| compound | symmetry | system | functional | remark | result |
|---|---|---|---|---|---|
| monoclinic As$_3$Ga$_5$N$_2$ | C2 | neutral arsenic-site vacancy (site 1 of 2), cell size N$_{atoms}$ = 30 | HSE06 | - | theoretical maximum bandgap in the neighbourhood of the Fermi energy 0.997 eV; theoretical E$_{LUMO}$ − E$_{HOMO}$ 0.000 eV |
| ScHfTaO6 | P42nm | neutral Sc vacancy, 36-atom cell | DD-RSH-CAM | doubtful | theoretical maximum bandgap in the neighbourhood of the Fermi energy 2.705 eV |